DFT results

InGaZnO4 in the amorphous state, O atom (bonded to 2 In, 1 Ga and 1 Zn at 1.95 to 2.27 Å), non-defective cell, melt-quench realization 6 / LAK on r²SCAN geometries (remark: such values missed their lab check; a learned potential made the glass) / NQCC C_Q for ¹⁷O: 1.42 MHz